{"formula": "initially clean Pd(111) after adsorption of 5.1 Cl atoms per nm²", "case": "0.79 nm² supercell", "xc": "r2SCAN+rVV10", "remark": "from a provisional projection; its electronic state is in doubt; r2SCAN+rVV10's magnetism here may be an artefact", "ICOHP averaged over the bonds from added Cl in a face-centred cubic (fcc) hollow to its 3 Pd neighbours [eV]": -1.58, "average ICOBI(Cl–Pd) (added Cl at fcc site, bound to 3 Pd)": 0.24}